Calculated properties

| Formula | Method | Remark | Result |
|---|---|---|---|
| a single Ge adatom on bare MgO(100) | transition-state theory on HSE06//r²SCAN+rVV10 with r²SCAN+rVV10's prefactor | the same calculation in r2SCAN+rVV10 missed its lab check on barriers; assumes that the spin changes freely along the path | rate per path of hopping in the easiest direction (25 °C) 0.35 s⁻¹; rate per path of hopping in the easiest direction (100 °C) 110 s⁻¹; rate per path of hopping in the easiest direction (250 °C) 80000 s⁻¹; rate per path of hopping in the easiest direction (400 °C) 3e+06 s⁻¹ |
| adsorbed In monomer on ML 1T-PtSe2 | transition-state theory on HSE06//r²SCAN+rVV10 with r²SCAN+rVV10's prefactor | the same calculation in r2SCAN+rVV10 missed its lab check on barriers; may depend on the cell and k-mesh; only a scale, as the barrier is under 3 kT | rate per path of hopping in the easiest direction (250 °C) 1.1e+11 s⁻¹; rate per path of hopping in the easiest direction (400 °C) 2e+11 s⁻¹ |
| single Co adatom on a single pseudomorphic layer of Zn on Cu(100) | transition-state theory on r²SCAN+rVV10 | not checked against measurements; the search for paths was incomplete; the adatom is metastable, as it's lower once it enters or rearranges the surface; the adatom is partly embedded, or the surface buckles under it; the added element's arrangement is assumed | rate per path of hopping in the easiest direction (25 °C) 52000 s⁻¹; rate per path of hopping in the easiest direction (100 °C) 1.9e+06 s⁻¹; rate per path of hopping in the easiest direction (250 °C) 1.2e+08 s⁻¹; rate per path of hopping in the easiest direction (400 °C) 1.2e+09 s⁻¹ |
| Pd adatom on bare NiAl(110) | transition-state theory on rev-vdW-DF2 with r²SCAN+rVV10's prefactor | the same calculation in r2SCAN+rVV10 missed its lab check on barriers | rate per path of hopping in the easiest direction (25 °C) 3.7e+06 s⁻¹; rate per path of hopping in the easiest direction (100 °C) 5.3e+07 s⁻¹; rate per path of hopping in the easiest direction (250 °C) 1.1e+09 s⁻¹; rate per path of hopping in the easiest direction (400 °C) 6e+09 s⁻¹ |